Simulation summary

Within r²SCAN, Nd3NiGa10 (space group Pmmm) is found to have a colour CIELAB (L*) of 79, a colour CIELAB (a*) of 1, a colour CIELAB (b*) of 3 and a colour CIELAB (C*) of 3.
NbCuZnIn (space group Pmmm) was studied in r²SCAN, where its colour CIELAB (L*) equals 70, its colour CIELAB (a*) equals 0.00, its colour CIELAB (b*) equals -2 and its colour CIELAB (C*) equals 2.